CdSr4O5 (space group C2/m)
functional: HSE06
calculated band gap: 3.90 eV

Ru2Rh3CoAl6 (space group I4/mmm), neutral Rh vacancy (8-fold site), 24-atom cell, from the pure elements
functional: PET-OMat-S (machine-learned potential)
defect formation energy: 2.68 eV

BaRh₆Ge₄ (space group #187), neutral Ba on the Rh site (Ba_{Rh}) (5-fold site), pure-element reservoirs, 33-atom supercell
functional: r2SCAN+SOC
remark: doubtful: it includes the strain energy of another functional's geometry
defect formation energy: 4.53 eV

Ba₄CoTaO₈ (space group #65), Cs atom occupying a Ba lattice site (Cs_{Ba}) (site 2 of 2), 1 in every 12 substituted
functional: PBE0
remark: doubtful: the step to a band edge, which was taken from another method's bands, may not hold here
calculated widest gap near the Fermi level: 0.872 eV